DFT results

Within DFT (PBEsol), HfMnRhFe in F-43m (remark: doubtful: the cell is unstable against strain in DFT) is found to have a Hill shear modulus of 73.63 GPa, a Hill-averaged Young's modulus of 196.0 GPa, an elastic stiffness constant C11 of 273.4 GPa, an elastic stiffness constant C12 of 153.4 GPa, an elastic stiffness constant C44 of 84.45 GPa and a polycrystalline Poisson's ratio ν (Hill average) of 0.331. Sc2SSe2 in R3m was studied in SevenNet-l3i5+D3(BJ) (machine-learned potential), where its K0 equals 46 GPa.